DFT results

DFT-r2SCAN gives a neutral In interstitial in InGa3Al4N8 (P1) (32-atom cell, from the pure elements) a defect formation energy of 9.93 eV.